At the PBEsol level, rhombohedral V2O3 (remark: doubtful) shows a density of states within about 0.2 eV of the Fermi energy of 0.304 states/eV per atom and a spin polarization around the Fermi energy of 19.51 %. At the MACE-MPA-0+D3(BJ) (machine-learned potential) level, Zr2TiSiO8 in I-4 shows a second-order elastic constant C11 of 321.8 GPa, a second-order elastic constant C12 of 203.5 GPa, a second-order elastic constant C13 of 131.8 GPa, a second-order elastic constant C33 of 290.5 GPa and a second-order elastic constant C44 of 26.15 GPa. At the LDA level, PbHfCSn in P3m1, #156 shows a density of states within about 0.4 eV of the Fermi energy of 0.452 states/eV per atom. According to PBE+D3(BJ), GaBNAs in P-6m2 (on the lattice of AlBNAs) has a mean distance to the closest neighbouring atom of 1.879 Å and an average of the 3 shortest interatomic distances from the Ga site of 1.879 Å. At the PBE level, scandium mercury carbide (ScHgC2) in P4/nmm, #129 shows a theoretical density of 6.687 g/cc, a mean distance to the closest neighbouring atom of 1.840 Å, a cell length a of 3.675 Å, a c-axis lattice parameter of 9.911 Å and an average of the 8 shortest interatomic distances from the Hg site of 2.987 Å. According to optB88-vdW, GaBP2 in P-4m2, #115 has a calculated direct band gap of 0.924 eV. According to PBEsol, chalcopyrite AgGaTe2 has a cell length a of 6.271 Å, a c-axis lattice parameter of 12.14 Å, a theoretical density of 6.023 g/cc and a mean distance to the closest neighbouring atom of 2.663 Å. In experiments on it, a = 6.301, c = 11.96 Å (chalcopyrite, 298 K) and the density is 6.05 g/cm³ (chalcopyrite, X-ray). According to AM05, TaSiC2 in P3m1, #156 has a cell volume per atom of 12.1 Å^3/atom. According to r²SCAN, Sn4CSi3 in Pmm2, #25 has a theoretical density of 4.924 g/cc, a mean distance to the closest neighbouring atom of 2.422 Å, a cell length a of 3.981 Å, a lattice parameter b of 4.120 Å, a c-axis lattice parameter of 11.74 Å and an average of the 4 shortest interatomic distances from the C site of 2.322 Å. According to SevenNet-0 (machine-learned potential), Au5PdSn6 intermetallic in P-3m1, #164 has a formation energy from the elements of -0.25 eV/atom. According to PBE+U, Na2BaFe4F12 in Cm has a maximum spin magnetic moment on a single atom of 3.780 Bohr magnetons. According to PBE+D3(BJ), ordered In0.75Ga0.25Se in P3m1, #156 (+5.4% [1-100]/[0001] shear strain) has an energy relative to the unstrained structure of 1.829 meV per atom and a shearing stress of 0.319 GPa. According to WC, strontium manganese sulfide (Sr2MnS4) in I4/mmm, #139 ((001)-plane biaxial strain: +1.2%) has a calculated bandgap of 0.00 eV. At the LDA level, cesium potassium tungsten fluoride (CsKWF6) in I-4m2, #119 shows a cell volume per atom of 16.9 Å^3/atom. At the PBEsol level, ordered ZnSe0.5Te0.5 in R-3m, #166 (remark: without LO-TO splitting) shows a top zone-centre optical mode of 187 cm^-1. According to PET-MAD-S 1.6 (machine-learned potential), a 2D sheet of SbVC2 (in-plane strain: -1.2%, biaxial) (remark: without LO-TO splitting) has a top zone-centre optical mode of 740 cm^-1. According to PBE+D3(BJ), a 2D sheet of In2PBr (in-plane strain: -1.2%, biaxial) (remark: doubtful: the k-points may have missed a band edge, or a crossing of bands) has an ionization energy of 5.47 eV. At the PBE level, GaAl2NAs2 in P3m1 shows a cell volume per atom of 19.0 Å^3/atom. At the PBEsol level, MnTiO3-I ((0001)-plane biaxial strain: -4.5%) shows an electron effective mass m* of 1.73 m_e. At the PBE level, CsNaF2 in R-3m (+1.5% biaxial strain in the (0001) plane) shows an out-of-plane strain normal to (0001) of -1.036 %. According to PBEsol, BaTl2 intermetallic in P63/mmc, #194 has a formation energy from the elements of -0.44 eV/atom. At the r²SCAN level, ordered Ga0.5Al0.5P in P3m1, #156 (under an applied pressure of 2 GPa) (remark: without LO-TO splitting) shows a top zone-centre optical mode of 465 cm^-1. According to PBE, barium tin titanium oxide (Ba2SnTiO6) in Fm-3m, #225 has a cell volume per atom of 13.8 Å^3/atom. According to PBEsol, SnSi2O6 in C2, #5 has a cell volume per atom of 14.1 Å^3/atom. At the PBEsol level, ordered GaP0.6As0.4 in R3m, #160 (-1% uniaxial strain parallel to [0001]) shows an average strain perpendicular to the loading direction of 0.193 %. According to SevenNet-l3i5 (machine-learned potential), lithium tantalum niobium oxide (Li2TaNbO6) in P4/m, #83 has a formation energy from the elements of -2.50 eV/atom. At the PET-OMAD-S (machine-learned potential) level, SnHgSeTe in R3m, #160 shows a second-order elastic constant C44 of 12.94 GPa, a polycrystalline Poisson's ratio ν (Hill average) of 0.394, a longitudinal sound speed in the polycrystalline material of 2.953 km/s, a polycrystalline shear wave velocity of 1.237 km/s and a Debye temperature (elastic) of 139.9 K. According to PBE+D3(BJ), As2S3 in R-3m has a calculated direct band gap of 0.710 eV. In the lab, As2S3 (phase not stated) shows a smallest direct gap of 2.8 eV (single crystal, absorption). According to rev-vdW-DF2, tungsten hafnium telluride (WHfTe4) in P3m1, #156 (under an applied pressure of 6 GPa) has a density of states within about 0.2 eV of the Fermi energy of 0.371 states/eV per atom. At the LDA level, MoCu5 intermetallic in R-3c, #167 (+3% biaxial strain in (0001), no Poisson relaxation) shows a density of states within about 0.4 eV of the Fermi energy of 0.819 states/eV per atom, an energy relative to the unstrained structure of 27.46 meV per atom and a direction-averaged in-plane stress σ_ip (positive for tension) of 11.65 GPa. At the PBEsol level, potassium zinc arsenide (K4ZnAs2) in R-3m, #166 shows a formation energy from the elements of -0.42 eV/atom. According to r²SCAN, NaPO3 in R-3c, #167 ((0001)-plane biaxial strain: +3%) has a cell length a of 5.500 Å, a c-axis lattice parameter of 15.79 Å, a theoretical density of 2.456 g/cc, a mean distance to the closest neighbouring atom of 1.669 Å, a minimum distance from P to its nearest neighbors of 1.481 Å and a maximum first-shell P–neighbour separation r_max of 1.481 Å. Experiment gives unstrained NaPO3 (phase not stated) a density of 2.476 g/cm³ (described as glassy mass).